CaCu4In [F-43m] by PBEsol + Boltzmann transport (remark: the same calculation in r2SCAN missed its lab check) → electron mean free path at 295 K, as ρλ over the phonon-limited resistivity 8.70 nm, current-weighted electron mean free path at 295 K 9.81 nm
bare, unpassivated (110) RuAl, F atom (bonded to Ti) of intact adsorbed TiF4, at a coverage of 1.00/nm² by r2SCAN+rVV10 → bond length F-Ti 1.77 Å, height above the adsorbate-free surface's top heavy atom 3.3 Å